Computed values

[r2SCAN-D4//ωB97X-D3(BJ)] the gas-phase dissociative ionization e⁻ + TiF4(py) → TiF3(py) + F⁺ + 2 e⁻, py: pyridine (remark: not checked against measurements): 0 K thermochemical limit for the reaction = 23.15 eV